Calculated properties

crystal & symmetry & theory & result \\
\hline
PtTa$_{2}$S$_{6}$ & C2/m, #12 & rev-vdW-DF2 & average volume per atom 19.2 Å^3/atom \\
RhPt$_{3}$ & Pm$\bar{3}$m, #221 & DFT-PBEsol & density of states within about 0.4 eV of the Fermi energy 1.569 states/eV per atom \\